We ran DFT (PBEsol) on the (101) surface of CaCu4Zn2 (I4/mmm) (3.9 Å film) and found that its specific surface energy is 1.5 J m⁻².